PBEsol run on rhombohedral RbScS2 in R-3m, rhombohedral finished: calculated band-gap energy = 1.61 eV
GW (G₀W₀@PBE) run on BeZnS2 in P3m1, +3% biaxial strain in the (0001) plane, other dimensions held finished: calculated band-gap energy = 4.46 eV
rSCAN run on zinc-blende ZnSe in F-43m, cubic, ε_biax = -1.6% in the (001) plane finished: calculated band-gap energy = 1.89 eV [experiment: unstrained ZnSe (zincblende, F-43m): band gap 2.7 eV (298 K)]
LDA run on InAlSb2 in R3m, on the lattice of GaAlSb2 finished: calculated band-gap energy = 0.68 eV